When orthorhombic Ga5N3O3 [Pmm2] is calculated with DFT-PBEsol, the Hill-averaged shear modulus GH is 47.13 GPa, the VRH Young's modulus is 124.2 GPa, the highest zone-center phonon frequency of the computed cell is 832.6 cm^-1, the Voigt-Reuss-Hill Poisson ratio ν_VRH is 0.317, the polycrystalline longitudinal sound velocity is 5.728 km/s and the transverse wave speed cT in a polycrystalline solid is 2.964 km/s.
We ran DFT-PBEsol on cubic W3Cr [Fm-3m] and found that its density of states N(E) averaged over approximately EF ± 0.2 eV is 0.546 states/eV per atom, its Hill-averaged shear modulus GH is 143.4 GPa, its VRH Young's modulus is 372.5 GPa, its elastic stiffness c11 is 530.8 GPa, its elastic stiffness c12 is 196.2 GPa and its elastic stiffness c44 is 129.4 GPa.
We ran DFT-HSE06 on monoclinic CoAs2 [P21/c] and found that its calculated E_gap is 0.27 eV. When it is measured, the band gap is 0.35 eV (thermal gap, approximate).
When triclinic SnPb3Ge4Si4 [P1] is calculated with DFT-r2SCAN, the ΔEf is 0.19 eV atom⁻¹.
When trigonal YAlAs2 [P3m1] is calculated with DFT-r2SCAN (remark: doubtful), the mh* (harmonic average over directions) is 1.237 m_0.
We ran HSE12+SOC on monoclinic Cu2HgGeTeS2Se [Cm] and found that its calculated E_gap is 0.95 eV.
When Cu3Pt [I4/mmm] is calculated with DFT-PBEsol, the ρ(300 K) is 2.8 μΩ·cm. Measurements on Cu3Pt (Fm-3m) find a resistivity of 1.8 μΩ cm (298 K, disordered, phonon part only).
When Na2Ga2O2SSe [Pm] (-1% biaxial strain in the (001) plane) is calculated with DFT-PBEsol, the lowest ω_opt(Γ) (< 0 if imaginary) is 71.22 cm^-1, the average high-frequency dielectric constant is 4.071 and the mean long-wavelength refractive index is 2.018.
When orthorhombic Mg2AsN3 [Cmc21] is calculated with DFT-r2SCAN, the transverse wave speed cT in a polycrystalline solid is 4.506 km/s and the θD from elastic constants is 652.9 K.
When ZrTaSi [I4/mmm] (+1.5% shear strain between [001] and [100]) is calculated with HSE12 (remark: without LO-TO splitting), the highest optical phonon frequency at Γ is 361 cm^-1.
We ran DFT-r2SCAN on monoclinic K2GeBr4 [C2/m] (+1% biaxial strain in the (001) plane) and found that its cell parameter a is 13.59 Å, its length of lattice vector b is 4.284 Å, its unit-cell parameter c is 8.854 Å, its theoretical density is 3.441 g/cm^3, its average nearest-neighbor distance is 2.965 Å and its d_min(Ge–first shell) is 2.787 Å.
When ScAgGa [P-6m2] (+1.5% uniaxial strain along [1-100]) is calculated with DFT-PBEsol, the average volume per atom is 18.0 Å3/atom.